Calculations on the lanthanum yttrium scandium oxide LaYSc$_2$O$_6$ (P$\bar{6}$m2) (2/2 superlattice) with DFT-PBE (remark: doubtful: the result may have an error that comes from the set-up or the analysis) yield an electron effective mass m* of 1.00 m0.
With DFT (r2SCAN), we obtain for Sn$_2$GeSiO$_8$ (I$\bar{4}$) an electron effective mass m* of 0.24 m0.
With DFT-PBEsol, we obtain for Cd2ZnS2Te (Imm2) an electron effective mass m* of 0.08 m0.
Calculations on the indium aluminum phosphide InAlP$_2$ (P$\bar{4}$m2) with DFT-PBE yield an electron effective mass m* of 0.16 m0.
With DFT (LDA), we obtain for the potassium sodium lithium telluride KNaLi$_2$Te$_2$ (Pccm) (2/2 superlattice) an electron effective mass m* of 0.22 m0.
With DFT-PBE, we obtain for FeSeS (Pmn21) an electron effective mass m* of 1.46 m0.
With DFT-PBE, we obtain for rock-salt caesium bromide (Fm$\bar{3}$m) an electron effective mass m* of 0.39 m0.
Calculations on NaBiTe2 (I41/amd) with r2SCAN+rVV10 yield an electron effective mass m* of 0.07 m0.
Calculations on the indium aluminum gallium nitride InAlGaN$_3$ (Pmm2) (1/1 superlattice) with PBEsol+D3(BJ) yield an electron effective mass m* of 0.15 m0.
With DFT (r2SCAN), we obtain for LiNaSb$_2$Se$_4$ (P2$_1$/m) (2/2 superlattice) (remark: doubtful: differences from other cells or methods may come from unequal k-meshes, smearings or other settings) an electron effective mass m* of 0.09 m0.
With DFT (r2SCAN), we obtain for cubic SrZrO3 (Pm-3m) an electron effective mass m* of 0.51 m0.
With DFT (LDA), we obtain for Li$_4$TeSeO$_6$ (P1) (1/1 superlattice) an electron effective mass m* of 1.03 m0.
With TPSS, we obtain for cubic lanthanum aluminium oxide an electron effective mass m* of 0.49 m0.
With DFT-PBEsol, we obtain for Ca4AsPO (I4mm) (1 + 1 superlattice) an electron effective mass m* of 0.27 m0.
Calculations on NbN (I41md) with DFT (LDA) (remark: doubtful: the gap is so narrow that the bands may be inverted) yield an electron effective mass m* of 0.47 m0.
With r2SCAN+rVV10, we obtain for the hafnium tin sulfide HfSn$_3$S$_8$ (Cm) an electron effective mass m* of 0.46 m0.
With r2SCAN+D3(BJ), we obtain for Mo$_4$S$_4$Se$_3$Te (Pm) an electron effective mass m* of 0.63 m0.
With r2SCAN+D3(BJ)-ATM, we obtain for NbTaLiKO$_6$ (R3) (2/2 superlattice) (remark: doubtful: the result may have an error that comes from the set-up or the analysis) an electron effective mass m* of 1.16 m0.
Calculations on PbMgSe2 (P63mc) with RPBE yield an electron effective mass m* of 0.84 m0.
With PBE+D3, we obtain for InAlPBr (Pm) (2/2 superlattice) an electron effective mass m* of 0.35 m0.
Calculations on InBN2 (P3m1) with vdW-DF-cx yield an electron effective mass m* of 0.17 m0.
With DFT-PBE, we obtain for Al$_2$AsP (P$\bar{4}$m2) (remark: doubtful) an electron effective mass m* of 0.33 m0.
With DFT-PBEsol, we obtain for Pb3CdTe2Se2 (P21/m) (2 + 2 superlattice) an electron effective mass m* of 0.15 m0.
With DFT-PBE, we obtain for YLaBr$_3$Cl$_3$ (P$\bar{6}$) (1/1 superlattice) an electron effective mass m* of 2.01 m0.